First-principles data

* WAl4 in Cm, In substituting for Al (site 2 of 7), 1 in 24: HSE06 hybrid DFT substitution energy 1.05 eV
* Pb3O4 in Pbam, Ge substituting for Pb (site 2 of 2), 1 in 12: HSE06 hybrid DFT (remark: doubtful: it includes the strain energy of another functional's geometry) substitution energy 0.03 eV
* V5RuSi2 in P-4m2, Al substituting for Si, 1 in 8: HSE06 hybrid DFT substitution energy 1.16 eV
* MgSnPAs in I2₁2₁2₁, orthorhombic, In substitutional on Mg, 1 of 10 replaced: HSE06 hybrid DFT (remark: doubtful: it includes the strain energy of another functional's geometry) substitution energy 1.47 eV